Computed values

* MgIn3Sc4Ni2 [Amm2]: DFT (PBEsol) N(E) within ~0.4 eV of EF 0.741 states/eV per atom, highest Γ-point phonon frequency of the simulation cell 238.3 cm⁻¹, energy of mixing ΔE_mix (reference states: Mg2Sc2Ni and In2Sc2Ni, both in space group I4/mmm) -45.91 meV/atom
* Ni4AuPdRh2Ge4 [I4mm], +1.6% biaxial strain in the (001) plane: hybrid DFT (HSE06) N(E) within ~0.4 eV of EF 0.203 states/eV per atom, E_strained − E_unstrained 5.760 meV/atom, mean in-plane stress (negative in compression) 4.136 GPa
* Cu10PtCo [C2/m], at 3 GPa: WC N(E) within ~0.4 eV of EF 0.546 states/eV per atom, near-EF spin polarization -42.75 %, maximum spin magnetic moment on a single atom 1.315 μ_B
* Ti2CuHg [P4/mmm]: DFT (r2SCAN) (remark: doubtful: the cells may be in different spin or electronic states, so their differences needn't come from the stated change) N(E) within ~0.4 eV of EF 1.111 states/eV per atom, energy of mixing ΔE_mix (reference states: TiHg and TiCu, both in space group P4/mmm) 55.62 meV/atom